Computed values

Crystal & Symmetry & Case & Theory & Cell volume per atom [Å³/atom] \\
\hline
rhombohedral VNb$_5$C$_6$ & R32 & at a pressure of 3 GPa & SevenNet-l3i5 (machine-learned potential) & 11.4 \\
cubic diindium monoxide (In$_2$O) & Pn$\bar{3}$m & - & PBE+SOC & 23.2 \\